Relaxed structures from a DFT study of the reaction O-H* + SnMe(NMe2)3 → O-SnMe(NMe2)2* + HNMe2 (first ligand exchange) on α-cristobalite SiO2(101) with 4.9 single silanols per nm²

They can include metastable forms, forms that only their symmetry keeps from distorting, and reference structures, such as a clean host or a free molecule. Many lattices were held, and may come from another functional. Learned potentials proposed many of the starting structures, and made any amorphous part.

A slab (7 C, 37 H, 3 N, 64 O, 32 Si and 1 Sn atoms), relaxed in r2SCAN+rVV10 with the first 40 atoms held:
144
Lattice="12.8567 0 0 -2.0524 12.6918 0 0 0 27.5" pbc="T T F"
H 7.08 2.814 6
H 3.353 5.987 6
H -0.375 9.16 6
H 8.755 12.333 6
H 1.73 0.184 6.474
H 10.859 3.357 6.474
H 7.132 6.53 6.474
H 3.405 9.703 6.474
O 5.86 1.102 7.332
O 2.133 4.275 7.332
O 11.262 7.448 7.332
O 7.535 10.621 7.332
Si 6.589 2.542 7.355
Si 2.862 5.715 7.355
Si -0.866 8.888 7.355
Si 8.264 12.061 7.355
Si 2.254 0.295 7.843
O 9.267 0.518 7.773
Si 11.383 3.467 7.843
O 5.539 3.691 7.773
Si 7.656 6.64 7.843
O 1.812 6.864 7.773
Si 3.929 9.813 7.843
O 10.941 10.037 7.773
O 0 2.816 7.898
O 9.129 5.989 7.898
O 5.402 9.162 7.898
O 1.675 12.335 7.898
Si 5.232 0.017 8.345
O 2.383 1.84 8.29
Si 1.505 3.19 8.345
O 11.512 5.013 8.29
Si 10.634 6.363 8.345
O 7.785 8.186 8.29
Si 6.907 9.536 8.345
O 4.058 11.358 8.29
O 7.806 2.577 8.414
O 4.078 5.75 8.414
O 0.351 8.923 8.414
O 9.481 12.096 8.414
Si 9.106 1.72 8.852
O 10.408 2.678 8.865
Si 5.377 4.889 8.854
O 6.679 5.847 8.867
Si 1.652 8.069 8.862
O 2.958 9.018 8.864
Si 10.777 11.238 8.851
O -0.775 12.192 8.866
O 5.268 0.667 9.813
O 1.526 3.828 9.828
O 10.649 7.007 9.825
O 6.927 10.157 9.831
O 5.182 4.288 10.344
O 10.545 10.67 10.345
O 8.925 1.153 10.354
O 1.466 7.549 10.386
Si 4.568 0.421 11.24
O 0.025 2.203 11.248
O 9.14 5.385 11.237
O 1.726 11.7 11.207
Si 0.846 3.601 11.268
Si 9.956 6.785 11.258
O 5.435 8.567 11.311
Si 6.236 9.976 11.274
O 3.54 1.639 11.52
O 5.257 11.228 11.539
O -0.144 4.837 11.591
O 8.955 8.01 11.587
Si 9.374 1.392 11.891
Si 5.623 4.519 11.886
Si 1.9 7.777 11.935
Si 11.042 10.89 11.871
O -0.347 10.269 12.072
O 10.837 0.778 12.182
O 9.496 2.966 12.242
O 7.102 3.937 12.172
O 5.716 6.094 12.213
O 3.362 7.155 12.217
O -1.695 12.46 12.242
O 5.719 0.473 12.372
Si 12.39 1.147 12.384
O 1.993 3.586 12.412
Si 8.648 4.333 12.376
O 11.107 6.784 12.397
Si 4.925 7.487 12.416
O 2.002 9.332 12.362
O 7.4 9.998 12.404
Si 1.175 10.729 12.397
Si 3.319 2.702 12.721
Si -0.409 5.945 12.744
Si 8.722 9.128 12.739
Si 4.995 12.306 12.728
O 8.308 0.637 12.842
O 4.574 3.723 12.835
O 9.994 10.122 12.845
O 0.832 6.975 12.861
O 8.894 5.014 13.843
O 1.31 11.555 13.773
O -0.213 1.814 13.855
O 5.195 8.059 13.914
H 3.185 0.913 14.044
O 3.022 1.874 14.095
H 9.815 4.996 14.146
O 4.691 11.558 14.111
H 0.707 1.782 14.159
O -0.752 5.197 14.154
H 6.12 8.218 14.154
O 8.384 8.389 14.158
H -0.397 4.308 14.275
H 8.7 7.482 14.26
H 1.835 11.225 14.629
H 5.334 11.013 14.716
H 3.433 9.147 15.047
H 1.683 8.9 15.134
H 5.499 1.251 15.19
C 2.555 9.284 15.68
H 6.845 12.537 15.759
N 2.35 10.707 15.976
H 7.851 11.098 15.972
H 6.974 1.572 16.123
C 5.966 1.157 16.17
N 5.789 10.76 16.193
H 0.28 10.532 16.258
C 6.964 11.622 16.349
H 6.883 8.995 16.482
H 2.664 8.672 16.587
H 5.137 8.829 16.733
Sn 3.997 11.785 16.679
C 1.156 10.899 16.807
H 5.381 1.702 16.911
C 5.992 9.491 16.887
H 1.004 11.962 17.014
H 7.161 11.899 17.397
H 1.21 10.368 17.766
H 6.146 9.623 17.968
H 3.235 9.616 18.672
N 3.76 11.652 18.704
H 6.507 0.914 19.05
C 3.589 10.381 19.37
C 4.316 12.659 19.58
H 4.522 10.005 19.826
H 5.293 12.367 20.005
H 2.845 10.458 20.179
H 5.695 0.162 20.429

A slab (7 C, 37 H, 3 N, 64 O, 32 Si and 1 Sn atoms), relaxed in r2SCAN+rVV10 with the first 40 atoms held:
144
Lattice="12.8567 0 0 -2.0524 12.6918 0 0 0 27.5" pbc="T T F"
H 7.08 2.814 6
H 3.353 5.987 6
H -0.375 9.16 6
H 8.755 12.333 6
H 1.73 0.184 6.474
H 10.859 3.357 6.474
H 7.132 6.53 6.474
H 3.405 9.703 6.474
O 5.86 1.102 7.332
O 2.133 4.275 7.332
O 11.262 7.448 7.332
O 7.535 10.621 7.332
Si 6.589 2.542 7.355
Si 2.862 5.715 7.355
Si -0.866 8.888 7.355
Si 8.264 12.061 7.355
Si 2.254 0.295 7.843
O 9.267 0.518 7.773
Si 11.383 3.467 7.843
O 5.539 3.691 7.773
Si 7.656 6.64 7.843
O 1.812 6.864 7.773
Si 3.929 9.813 7.843
O 10.941 10.037 7.773
O 0 2.816 7.898
O 9.129 5.989 7.898
O 5.402 9.162 7.898
O 1.675 12.335 7.898
Si 5.232 0.017 8.345
O 2.383 1.84 8.29
Si 1.505 3.19 8.345
O 11.512 5.013 8.29
Si 10.634 6.363 8.345
O 7.785 8.186 8.29
Si 6.907 9.536 8.345
O 4.058 11.358 8.29
O 7.806 2.577 8.414
O 4.078 5.75 8.414
O 0.351 8.923 8.414
O 9.481 12.096 8.414
Si 9.106 1.72 8.853
O 10.407 2.678 8.863
Si 5.377 4.887 8.851
O 6.678 5.848 8.867
Si 1.654 8.07 8.864
O 2.958 9.019 8.863
Si 10.777 11.239 8.85
O -0.775 12.192 8.867
O 5.262 0.675 9.808
O 1.519 3.83 9.828
O 10.656 7.009 9.823
O 6.921 10.151 9.835
O 5.184 4.272 10.335
O 10.537 10.671 10.344
O 8.927 1.159 10.357
O 1.488 7.553 10.393
Si 4.56 0.439 11.236
O 0 2.219 11.248
O 9.12 5.401 11.228
Si 9.946 6.794 11.247
O 1.711 11.721 11.203
Si 0.832 3.611 11.266
O 5.387 8.611 11.329
Si 6.211 10.009 11.275
O 3.529 1.66 11.505
O 5.257 11.279 11.515
O -0.152 4.855 11.583
O 8.948 8.028 11.554
Si 9.354 1.407 11.9
Si 5.61 4.526 11.876
Si 1.893 7.801 11.949
Si 11.028 10.902 11.87
O -0.362 10.287 12.075
O 10.818 0.796 12.21
O 9.485 2.986 12.237
O 7.089 3.959 12.191
O 5.697 6.11 12.161
O -1.719 12.472 12.235
O 3.351 7.193 12.289
O 5.706 0.503 12.368
Si 12.374 1.163 12.388
O 1.975 3.594 12.413
Si 8.638 4.351 12.374
O 11.085 6.792 12.399
Si 4.925 7.502 12.421
O 1.986 9.358 12.361
O 7.381 10.003 12.408
Si 1.159 10.757 12.4
Si 3.307 2.714 12.714
Si -0.422 5.96 12.738
Si 8.707 9.135 12.711
Si 4.972 12.315 12.748
O 8.281 0.67 12.849
O 4.555 3.746 12.829
O 9.975 10.13 12.841
O 0.811 6.996 12.857
O 8.902 5.044 13.834
O 1.287 11.574 13.778
O -0.204 1.827 13.855
O 5.315 8.017 13.923
H 3.183 0.92 14.036
H 0.72 1.795 14.145
O 3.021 1.882 14.087
H 9.825 5.011 14.13
O -0.764 5.209 14.147
H 6.267 7.961 14.108
O 8.374 8.357 14.12
O 4.757 11.497 14.081
H 8.752 7.472 14.215
H -0.393 4.327 14.275
H 1.914 11.278 14.603
H 3.412 9.153 14.922
H 5.845 1.489 14.994
H 5.989 10.021 14.977
H 7.297 11.944 14.98
H 1.678 9.02 15.26
H 7.486 1.606 15.643
H 8.291 10.603 15.605
C 2.636 9.387 15.654
C 7.415 11.23 15.798
C 6.473 1.261 15.858
N 6.198 10.4 15.903
N 2.561 10.837 15.862
Sn 4.395 11.826 16.109
H 0.555 10.862 16.472
H 7.243 8.714 16.629
H 2.842 8.834 16.582
H 6.086 1.769 16.741
H 7.563 11.766 16.739
C 1.535 11.181 16.849
H 5.476 8.679 16.865
C 6.362 9.315 16.876
H 1.502 12.264 16.997
H 1.699 10.707 17.824
H 6.483 9.746 17.87
N 4.539 11.704 18.174
H 7.586 0.858 18.308
H 3.695 9.791 18.375
C 7.294 0.014 18.939
C 4.148 10.578 18.983
H 6.161 12.312 19.41
H 4.999 10.124 19.523
H 6.669 0.416 19.755
H 3.41 10.866 19.752

A slab (7 C, 37 H, 3 N, 64 O, 32 Si and 1 Sn atoms), relaxed in r2SCAN+rVV10 with the first 40 atoms held:
144
Lattice="12.8567 0 0 -2.0524 12.6918 0 0 0 27.5" pbc="T T F"
H 7.08 2.814 6
H 3.353 5.987 6
H -0.375 9.16 6
H 8.755 12.333 6
H 1.73 0.184 6.474
H 10.859 3.357 6.474
H 7.132 6.53 6.474
H 3.405 9.703 6.474
O 5.86 1.102 7.332
O 2.133 4.275 7.332
O 11.262 7.448 7.332
O 7.535 10.621 7.332
Si 6.589 2.542 7.355
Si 2.862 5.715 7.355
Si -0.866 8.888 7.355
Si 8.264 12.061 7.355
Si 2.254 0.295 7.843
O 9.267 0.518 7.773
Si 11.383 3.467 7.843
O 5.539 3.691 7.773
Si 7.656 6.64 7.843
O 1.812 6.864 7.773
Si 3.929 9.813 7.843
O 10.941 10.037 7.773
O 0 2.816 7.898
O 9.129 5.989 7.898
O 5.402 9.162 7.898
O 1.675 12.335 7.898
Si 5.232 0.017 8.345
O 2.383 1.84 8.29
Si 1.505 3.19 8.345
O 11.512 5.013 8.29
Si 10.634 6.363 8.345
O 7.785 8.186 8.29
Si 6.907 9.536 8.345
O 4.058 11.358 8.29
O 7.806 2.577 8.414
O 4.078 5.75 8.414
O 0.351 8.923 8.414
O 9.481 12.096 8.414
Si 9.109 1.721 8.853
O 10.408 2.68 8.864
Si 5.376 4.89 8.861
O 6.681 5.845 8.866
Si 1.65 8.065 8.852
O 2.955 9.018 8.867
Si 10.777 11.238 8.851
O -0.774 12.189 8.867
O 5.239 0.649 9.836
O 1.517 3.861 9.803
O 10.67 7.003 9.824
O 6.948 10.16 9.828
O 1.447 7.49 10.35
O 10.536 10.668 10.344
O 8.949 1.155 10.359
O 5.176 4.335 10.371
O 0.128 2.142 11.221
Si 0.87 3.585 11.246
O 9.185 5.339 11.212
O 5.482 8.491 11.243
O 1.73 11.679 11.227
Si 4.593 0.392 11.299
Si 9.984 6.748 11.254
Si 6.271 9.91 11.263
O -0.185 4.762 11.594
O 8.967 7.957 11.583
O 5.256 11.123 11.57
O 3.593 1.602 11.681
Si 9.415 1.376 11.897
Si 5.639 4.521 11.916
Si 1.91 7.697 11.887
Si 11.048 10.849 11.868
O -0.342 10.207 12.032
O 7.123 3.928 12.146
O 3.385 7.088 12.133
O 10.894 0.794 12.176
O 9.507 2.944 12.281
O 2.054 3.654 12.332
O 5.752 6.087 12.318
O 2.026 9.254 12.291
O -1.676 12.408 12.278
O 5.775 0.369 12.408
Si 12.457 1.13 12.383
Si 8.668 4.317 12.367
O 11.13 6.75 12.398
Si 4.926 7.471 12.381
O 7.423 9.927 12.4
Si 1.187 10.643 12.355
Si -0.4 5.886 12.74
Si 8.745 9.063 12.746
Si 5.071 12.231 12.743
O 8.358 0.582 12.824
Si 3.315 2.744 12.805
O 0.863 6.893 12.831
O 10.014 10.063 12.844
O 4.618 3.719 12.884
O -0.107 1.831 13.828
O 8.895 5.04 13.818
O 5.109 8.195 13.841
O 1.372 11.344 13.787
H 0.842 1.896 14.062
H 4.82 10.52 14.146
O 2.801 2.14 14.2
H 9.804 4.998 14.152
O -0.728 5.163 14.167
H 8.669 7.374 14.21
H 6.02 8.224 14.169
O 8.424 8.308 14.157
O 4.962 11.475 14.178
H -0.394 4.264 14.281
H 1.832 10.824 14.555
H 3.235 1.526 14.911
H -1.174 12.076 14.898
H 5.467 0.043 15.297
H 0.351 9.091 15.273
H 1.885 8.218 15.35
H 5.513 1.8 15.49
C 1.258 8.953 15.87
C -1.207 11.727 15.929
C 5.22 0.858 15.976
N 1.987 10.221 15.99
H -1.6 10.71 15.953
N 3.781 0.883 16.245
H 3.857 9.288 16.166
H -1.849 12.38 16.52
H 3.728 2.92 16.745
C 3.247 10.024 16.705
Sn 0.772 11.785 16.701
H 0.977 8.523 16.844
H 3.812 10.956 16.756
H 5.825 0.758 16.89
C 3.439 1.958 17.184
H 2.36 1.98 17.361
H 3.096 9.646 17.727
H 3.941 1.855 18.155
N 0.711 11.769 18.737
H -1.195 10.883 18.805
H 2.684 12.463 18.95
C -0.297 10.985 19.421
C 1.923 11.916 19.514
H 0.05 9.971 19.684
H 2.363 10.949 19.815
H -0.597 11.477 20.359
H 1.724 12.482 20.437

A slab (7 C, 37 H, 3 N, 64 O, 32 Si and 1 Sn atoms), relaxed in r2SCAN+rVV10 with the first 40 atoms held:
144
Lattice="12.8567 0 0 -2.0524 12.6918 0 0 0 27.5" pbc="T T F"
H 7.08 2.814 6
H 3.353 5.987 6
H -0.375 9.16 6
H 8.755 12.333 6
H 1.73 0.184 6.474
H 10.859 3.357 6.474
H 7.132 6.53 6.474
H 3.405 9.703 6.474
O 5.86 1.102 7.332
O 2.133 4.275 7.332
O 11.262 7.448 7.332
O 7.535 10.621 7.332
Si 6.589 2.542 7.355
Si 2.862 5.715 7.355
Si -0.866 8.888 7.355
Si 8.264 12.061 7.355
Si 2.254 0.295 7.843
O 9.267 0.518 7.773
Si 11.383 3.467 7.843
O 5.539 3.691 7.773
Si 7.656 6.64 7.843
O 1.812 6.864 7.773
Si 3.929 9.813 7.843
O 10.941 10.037 7.773
O 0 2.816 7.898
O 9.129 5.989 7.898
O 5.402 9.162 7.898
O 1.675 12.335 7.898
Si 5.232 0.017 8.345
O 2.383 1.84 8.29
Si 1.505 3.19 8.345
O 11.512 5.013 8.29
Si 10.634 6.363 8.345
O 7.785 8.186 8.29
Si 6.907 9.536 8.345
O 4.058 11.358 8.29
O 7.806 2.577 8.414
O 4.078 5.75 8.414
O 0.351 8.923 8.414
O 9.481 12.096 8.414
Si 10.776 11.238 8.85
Si 9.11 1.721 8.854
O 10.408 2.68 8.864
Si 5.376 4.89 8.862
O 6.681 5.845 8.866
Si 1.65 8.065 8.852
O 2.955 9.018 8.867
O -0.774 12.189 8.867
O 5.237 0.643 9.839
O 1.519 3.866 9.8
O 10.67 7.004 9.824
O 6.945 10.162 9.828
O 1.449 7.487 10.349
O 10.532 10.663 10.339
O 8.955 1.154 10.36
O 5.176 4.333 10.371
O 0.136 2.143 11.216
Si 0.875 3.588 11.243
O 9.187 5.339 11.213
O 5.484 8.493 11.243
Si 4.597 0.396 11.306
Si 9.986 6.748 11.255
Si 6.272 9.912 11.265
O 1.735 11.682 11.252
O -0.186 4.76 11.591
O 8.97 7.956 11.589
O 5.258 11.124 11.583
O 3.596 1.607 11.681
Si 9.424 1.377 11.897
Si 5.642 4.519 11.916
Si 1.915 7.692 11.885
Si 11.052 10.847 11.859
O -0.341 10.197 12.017
O 7.126 3.925 12.141
O 3.391 7.086 12.131
O 10.904 0.798 12.179
O 9.514 2.945 12.279
O 2.06 3.663 12.327
O 5.759 6.086 12.313
O 2.027 9.248 12.293
O -1.667 12.406 12.261
O 5.783 0.38 12.411
Si 12.469 1.128 12.377
Si 8.669 4.315 12.366
O 11.134 6.75 12.399
Si 4.932 7.47 12.379
O 7.427 9.928 12.4
Si 1.184 10.633 12.362
Si -0.398 5.883 12.738
Si 8.749 9.065 12.749
O 8.367 0.583 12.825
Si 3.316 2.748 12.806
O 0.869 6.886 12.829
O 10.02 10.065 12.841
Si 5.074 12.238 12.751
O 4.62 3.721 12.885
O -0.081 1.828 13.821
O 8.895 5.037 13.818
O 5.118 8.191 13.839
O 1.35 11.315 13.806
H 0.874 1.917 14.029
O 2.792 2.144 14.196
H 9.802 4.988 14.155
O -0.724 5.16 14.165
H 8.686 7.389 14.226
H 6.028 8.209 14.172
O 8.433 8.32 14.165
H 4.85 10.533 14.161
O 4.956 11.492 14.191
H -0.385 4.262 14.28
H 1.684 10.752 14.597
H 3.173 1.482 14.912
H -1.37 10.844 15.073
H 1.657 8.168 15.297
H -1.548 12.59 15.318
H 0.103 8.996 15.434
H 3.279 12.641 15.358
H 5.44 1.681 15.689
C -1.348 11.641 15.817
C 1.07 8.849 15.926
H 3.681 9.259 15.923
C 5.068 0.724 16.078
N 1.779 10.124 16.062
N 3.611 0.806 16.23
C 3.122 9.917 16.602
H 10.748 11.454 16.576
H 3.663 10.86 16.681
Sn 0.588 11.707 16.712
H 3.702 2.81 16.845
H 0.897 8.348 16.89
H 5.585 0.529 17.029
C 3.255 1.867 17.18
H 2.169 2.008 17.195
H 3.116 9.432 17.589
H 3.601 1.658 18.202
N 0.561 11.671 18.77
H 1.338 0.657 18.918
H 1.58 9.835 18.933
H -0.131 9.739 19.406
C 0.767 10.384 19.412
H -1.485 11.824 19.403
C -0.534 12.386 19.405
H 1.046 10.533 20.465
H -0.286 12.595 20.455

A slab (7 C, 37 H, 3 N, 64 O, 32 Si and 1 Sn atoms), relaxed in r2SCAN+rVV10 with the first 40 atoms held:
144
Lattice="12.8567 0 0 -2.0524 12.6918 0 0 0 27.5" pbc="T T F"
H 7.08 2.814 6
H 3.353 5.987 6
H -0.375 9.16 6
H 8.755 12.333 6
H 1.73 0.184 6.474
H 10.859 3.357 6.474
H 7.132 6.53 6.474
H 3.405 9.703 6.474
O 5.86 1.102 7.332
O 2.133 4.275 7.332
O 11.262 7.448 7.332
O 7.535 10.621 7.332
Si 6.589 2.542 7.355
Si 2.862 5.715 7.355
Si -0.866 8.888 7.355
Si 8.264 12.061 7.355
Si 2.254 0.295 7.843
O 9.267 0.518 7.773
Si 11.383 3.467 7.843
O 5.539 3.691 7.773
Si 7.656 6.64 7.843
O 1.812 6.864 7.773
Si 3.929 9.813 7.843
O 10.941 10.037 7.773
O 0 2.816 7.898
O 9.129 5.989 7.898
O 5.402 9.162 7.898
O 1.675 12.335 7.898
Si 5.232 0.017 8.345
O 2.383 1.84 8.29
Si 1.505 3.19 8.345
O 11.512 5.013 8.29
Si 10.634 6.363 8.345
O 7.785 8.186 8.29
Si 6.907 9.536 8.345
O 4.058 11.358 8.29
O 7.806 2.577 8.414
O 4.078 5.75 8.414
O 0.351 8.923 8.414
O 9.481 12.096 8.414
Si 10.777 11.239 8.85
Si 9.106 1.72 8.854
O 10.407 2.678 8.863
Si 5.377 4.887 8.851
O 6.678 5.848 8.866
Si 1.654 8.07 8.864
O 2.958 9.019 8.862
O -0.775 12.191 8.866
O 5.264 0.674 9.808
O 1.517 3.829 9.828
O 10.656 7.008 9.823
O 6.92 10.149 9.835
O 5.183 4.272 10.333
O 10.54 10.67 10.343
O 8.928 1.157 10.357
O 1.488 7.551 10.392
Si 4.564 0.438 11.236
O 9.122 5.398 11.231
Si 9.947 6.793 11.248
O 1.712 11.721 11.198
O -0.004 2.221 11.251
Si 0.831 3.612 11.267
O 5.386 8.609 11.328
Si 6.21 10.007 11.276
O 3.533 1.659 11.506
O 5.256 11.276 11.518
O -0.149 4.858 11.585
O 8.949 8.028 11.553
Si 9.352 1.402 11.901
Si 5.613 4.524 11.873
Si 1.895 7.801 11.947
Si 11.031 10.902 11.868
O -0.359 10.287 12.075
O 10.817 0.791 12.212
O 9.486 2.982 12.236
O 7.09 3.954 12.185
O 5.702 6.109 12.156
O -1.716 12.473 12.23
O 3.353 7.189 12.286
O 5.707 0.497 12.372
Si 12.372 1.161 12.389
O 1.975 3.59 12.414
Si 8.639 4.346 12.374
O 11.087 6.794 12.398
Si 4.926 7.498 12.419
O 1.991 9.358 12.355
O 7.38 9.999 12.409
Si 1.164 10.757 12.396
Si 3.31 2.714 12.714
Si -0.42 5.963 12.739
Si 8.71 9.134 12.709
O 4.556 3.748 12.827
O 9.977 10.131 12.839
Si 4.971 12.308 12.755
O 8.28 0.665 12.853
O 0.813 7 12.857
O 8.896 5.036 13.836
O 1.297 11.573 13.773
O -0.207 1.821 13.859
O 5.316 8.009 13.923
H 3.196 0.923 14.041
H 0.717 1.788 14.15
O 3.027 1.884 14.09
H 9.814 4.99 14.146
H 6.265 7.935 14.113
O 8.381 8.359 14.121
O 4.757 11.486 14.085
O -0.763 5.218 14.152
H 8.776 7.483 14.226
H -0.381 4.344 14.294
H 1.921 11.266 14.595
H 3.37 9.101 14.921
H 6.052 10.002 14.955
H 7.309 11.967 14.953
H 5.916 1.485 15.141
H 1.63 9.014 15.241
C 2.593 9.356 15.645
H 8.343 10.646 15.555
H 7.579 1.502 15.742
C 7.454 11.249 15.763
N 6.259 10.391 15.877
N 2.554 10.807 15.854
C 6.559 1.187 15.971
Sn 4.413 11.747 16.125
H 0.542 10.876 16.439
H 7.337 8.726 16.605
H 2.775 8.796 16.573
H 7.599 11.781 16.707
C 1.523 11.177 16.828
H 6.222 1.66 16.893
H 5.574 8.669 16.868
C 6.451 9.317 16.858
H 1.511 12.261 16.97
H 6.579 9.759 17.847
H 1.664 10.705 17.808
N 4.534 11.537 18.191
H 3.545 9.689 18.345
H 7.789 0.563 18.358
C 5.435 12.38 18.942
C 4.122 10.386 18.955
H 6.358 11.854 19.256
H 4.973 9.821 19.38
H 3.488 10.681 19.809
H 7.012 0.059 19.865

A slab (7 C, 37 H, 3 N, 64 O, 32 Si and 1 Sn atoms), relaxed in r2SCAN+rVV10 with the first 40 atoms held:
144
Lattice="12.8567 0 0 -2.0524 12.6918 0 0 0 27.5" pbc="T T F"
H 7.08 2.814 6
H 3.353 5.987 6
H -0.375 9.16 6
H 8.755 12.333 6
H 1.73 0.184 6.474
H 10.859 3.357 6.474
H 7.132 6.53 6.474
H 3.405 9.703 6.474
O 5.86 1.102 7.332
O 2.133 4.275 7.332
O 11.262 7.448 7.332
O 7.535 10.621 7.332
Si 6.589 2.542 7.355
Si 2.862 5.715 7.355
Si -0.866 8.888 7.355
Si 8.264 12.061 7.355
Si 2.254 0.294 7.843
O 9.266 0.518 7.774
Si 11.383 3.467 7.843
O 5.539 3.691 7.774
Si 7.656 6.64 7.843
O 1.812 6.864 7.774
Si 3.929 9.813 7.843
O 10.942 10.037 7.774
O 0 2.816 7.898
O 9.129 5.989 7.898
O 5.402 9.162 7.898
O 1.675 12.335 7.898
Si 5.232 0.017 8.345
O 2.383 1.84 8.29
Si 1.505 3.19 8.345
O 11.512 5.013 8.29
Si 10.634 6.363 8.345
O 7.785 8.186 8.29
Si 6.907 9.536 8.345
O 4.058 11.358 8.29
O 7.806 2.577 8.414
O 4.078 5.75 8.414
O 0.351 8.923 8.414
O 9.48 12.096 8.414
Si 9.101 1.72 8.848
Si 10.775 11.241 8.847
O 10.41 2.669 8.868
Si 5.379 4.892 8.854
O 6.682 5.849 8.866
Si 1.649 8.067 8.863
O 2.958 9.015 8.867
O -0.771 12.187 8.87
O 5.29 0.626 9.835
O 1.561 3.794 9.84
O 10.681 7 9.826
O 6.932 10.16 9.834
O 8.855 1.151 10.336
O 10.514 10.687 10.341
O 5.198 4.324 10.356
O 1.438 7.544 10.382
O 9.257 5.26 11.185
O 5.48 8.474 11.237
O 1.814 11.616 11.247
Si 4.643 0.348 11.283
O 0.137 2.094 11.259
Si 0.927 3.507 11.294
Si 10.018 6.688 11.256
Si 6.27 9.889 11.276
O 3.616 1.555 11.595
O -0.1 4.716 11.614
O 8.963 7.858 11.613
O 5.262 11.091 11.641
Si 9.4 1.32 11.848
Si 5.675 4.515 11.893
Si 1.898 7.713 11.93
Si 11.033 10.837 11.861
O 10.866 0.665 11.964
O -0.35 10.2 11.98
O 7.162 3.925 12.124
O 3.378 7.102 12.129
O 9.538 2.874 12.275
Si 8.716 4.261 12.35
O 5.757 6.078 12.301
O 5.794 0.361 12.42
Si 12.378 1.086 12.374
O 2.078 3.51 12.428
O 11.166 6.689 12.396
Si 4.925 7.459 12.38
O 1.978 9.255 12.419
O 7.438 9.863 12.401
Si 1.154 10.657 12.381
O -1.721 12.368 12.37
Si 8.753 8.994 12.744
O 8.387 0.55 12.841
Si 3.416 2.655 12.772
O 4.65 3.703 12.836
Si -0.363 5.829 12.757
O 10.025 9.992 12.814
Si 5.08 12.221 12.796
O 0.873 6.867 12.864
O 12.478 1.834 13.8
O 8.958 4.987 13.797
O 5.098 8.164 13.843
O 1.209 11.487 13.764
H 3.337 0.917 14.122
H 9.876 4.961 14.11
O 3.266 1.883 14.191
H -0.436 4.134 14.201
O -0.702 5.066 14.161
H 8.684 7.347 14.246
H 6.004 8.244 14.17
O 8.484 8.291 14.192
H 4.611 10.651 14.297
O 4.987 11.538 14.261
H 0.58 11.253 14.546
H 12.383 1.235 14.629
H 9.504 11.316 14.741
H 8.249 12.557 14.782
H -0.347 8.949 14.947
H 10.993 9.845 15.046
C 9.002 12.036 15.387
C -0.949 9.609 15.588
N 12.017 0.32 15.913
N -0.182 10.826 15.888
H 10.56 1.817 16.125
H 1.617 9.752 16.096
H 8.464 11.495 16.178
H 2.238 1.861 16.322
H -1.209 9.045 16.494
C 11.318 1.314 16.738
C 1.013 10.466 16.67
H 1.632 11.349 16.85
Sn -1.205 12.337 16.928
H 12.019 2.076 17.094
C 2.114 1.32 17.261
H 10.816 0.867 17.608
H 3.092 0.997 17.617
H 0.763 9.998 17.635
H 9.641 10.229 17.799
H 1.657 1.966 18.012
C 10.174 10.385 18.741
N 10.976 11.591 18.694
H 10.773 9.479 18.941
H 9.419 10.455 19.539
H 1.532 0.018 19.842
C -1.124 11.8 19.909
H -0.444 10.962 20.145
H -1.801 11.918 20.768
